Computed values

We ran HSE06 on K5LaBi4Te10 (I41/a) and found that its calculated bandgap energy is 2.21 eV. When Pb2ZrTiO6 (P4mm, #99) is calculated with r2SCAN, the calculated bandgap energy is 2.80 eV.